Sr3TeS2 (P-3m1)
functional: r2SCAN+rVV10
electric field gradient Vzz at Te: 7.87 ×10²¹ V/m²
quadrupole asymmetry parameter for tellurium: 0.00
electric field gradient Vzz at S: -0.87 ×10²¹ V/m²
quadrupole asymmetry parameter for sulfur: 0.00
magnitude of the S quadrupole coupling constant: 1.46 MHz
highest ν_NQR(S): 0.728 MHz

Cs₃Pu₄Br₁₂ (Im3̄)
functional: r2SCAN+U
electric field gradient Vzz at Cs: 3.56 ×10²¹ V/m²
quadrupole asymmetry parameter for cesium: 0.96
magnitude of the Cs quadrupole coupling constant: 0.296 MHz
highest ν_NQR(Cs): 0.057 MHz
electric field gradient Vzz at Br: 9.99 ×10²¹ V/m²
quadrupole asymmetry parameter for bromine: 0.15

ScPt₂Cu (Pmmm)
functional: r2SCAN
electric field gradient Vzz at Sc: -2.55 ×10²¹ V/m²
quadrupole asymmetry parameter for scandium: 0.35
magnitude of the Sc quadrupole coupling constant: 13.6 MHz
highest ν_NQR(Sc): 2.88 MHz
electric field gradient Vzz at Cu: 3.38 ×10²¹ V/m²
quadrupole asymmetry parameter for copper: 0.21

VRh₅Pt₆ (Immm)
functional: r2SCAN
electric field gradient Vzz at V: -0.35 ×10²¹ V/m²
quadrupole asymmetry parameter for vanadium: 0.40
magnitude of the V quadrupole coupling constant: 0.443 MHz
highest ν_NQR(V): 0.093 MHz